Computed values

[r²SCAN molecular dynamics] bare bixbyite In2O3(111), recoil ejection of O from the surface, θ = 50° from the outward normal, φ random over open azimuths, highest atom O with 3 O-In surface bonds, 1.78 nm² cell, T = 0 K (remark: not checked against measurements): outward E_kin of O after escape (estimate for 7.885 eV recoil) = 0.08 eV, outward E_kin of O after escape (estimate for 9.016 eV recoil) = 0.58 eV, outward E_kin of O after escape (estimate for 13.46 eV recoil) = 2.53 eV